First-principles data

ωB97M-V//ωB97X-D3(BJ) run on gaseous CH3CCl2 (remark: not checked against measurements) finished: IP_ad = 7.56 eV
harmonic transition-state theory on RPBE//rev-vdW-DF2 run on formation of SiH3SiH2* and HCl* from Si2H6* and Cl* on the Si-terminated (011) facet of IrSi (unit cell with b < a < c) finished: log10 of the forward rate coefficient in s⁻¹ per surface site at 200 °C, for unit coverages of the reactants = -0.1, log10 of the forward rate coefficient in s⁻¹ per surface site at 300 °C, for unit coverages of the reactants = 2.1, log10 of the forward rate coefficient in s⁻¹ per surface site at 400 °C, for unit coverages of the reactants = 3.6